First-principles data

Within r²SCAN, the recoil ejection of O from the surface of bare p(2×2) buckled-dimer (100) surface of germanium modified by adding 0.8 oxygen atoms per square nanometer (kick along the outward normal to the O atom, which has 2 O-Ge bonds to the surface and is outermost, 1.28 nm² cell at 0 K) is found to have a mean length of its O-Ge bonds to the surface before the kick of 1.81 angstrom and a q_Bader of the kicked O (before the kick) of -1.17 e.